Y2Ti2SiGe (Imma)
functional: DFT (LDA)
remark: doubtful: it includes the strain energy of another functional's geometry
formation energy referenced to the P4/nmm phases of YTiGe and YTiSi: -0.082 meV/atom